First-principles data

At the rev-vdW-DF2 level, an ordered monolayer of the alkene C8H8 (Si-H* + R-CH=CH2 → Si-CH2CH2R*, R = phenyl) on H-passivated Si(100)-2×1 surface with H–Si–Si–H dimers (areal density 3.38 nm⁻², 2-molecule supercell) shows an avg. no. of bonds to substrate of 1 per molecule and an avg. bond length, adsorbate C to substrate Si of 1.91 Å. At the LAK on r2SCAN geometries level, an O vacancy holding one H (charge 0; as H on metal; the missing O was bonded to 2 Ga and 2 Zn; nearest metals Zn at 1.9 Å, Zn at 2.0 Å, Ga at 2.4 Å, Ga at 2.4 Å and Zn at 3.1 Å) in a-GaZnO (Ga:Zn = 1:1) (remark: not checked against measurements; a learned potential made the glass; this form is never the stable one in HSE06) shows an RMS field spread σB of the whole In, Ga and H EPR hyperfine pattern about its center of gravity of 78.6 mT, a root-mean-square width of the entire electron spin resonance spectrum arising from indium, gallium and hydrogen hyperfine interactions (neglecting the nucleus that broadens it most) of 3.4 mT and a spin PR (fraction of the ~160-atom supercell) of 0.042. At the HSE06+rVV10 on r2SCAN+rVV10 geometries level, single Ga atom on S-deficient freestanding monolayer 1T-HfS2, with a closest pair of S atoms removed from the top and bottom surfaces (remark: the same calculation in r2SCAN+rVV10 missed its lab check; may not be converged) shows an ETS (through-sheet penetration, free atom = 0) of -2.26 eV and a saddle-point energy for permeation through the sheet, relative to an adatom on the pristine sheet of -0.05 eV. At the scalar-relativistic r2SCAN level, an isolated neutral Mn–Lu atom pair (zero of energy at infinitely separated atoms, lowest electronic state obtained) (remark: not checked against measurements) shows an E_int at R = 0.7 Å of 638.8 eV, an E_int at R = 0.8 Å of 354.4 eV, an E_int at R = 0.9 Å of 201.1 eV, an E_int at R = 1 Å of 117.3 eV, an E_int at R = 1.1 Å of 69.61 eV and an E_int at R = 1.2 Å of 41.46 eV.